DFT results

Within PBE0-D3(BJ), gaseous Cu(iPr-fmd)2 (iPr-fmd: N,N'-diisopropylformamidinato) is found to have a distance from the central Cu to the ligand N atom of 2.012 Å, a q_IAO of the central Cu of 1.15 e and a Bader charge of the central Cu atom of 1.10 e.